Calculated properties

Calculations on NaV2HS2 (P4/mmm) with r2SCAN+rVV10 yield a volume of 15.8 Å³ per atom. Calculations on Ac2Pt3Si (R-3m) with DFT-r2SCAN yield a volume of 20.9 Å³ per atom.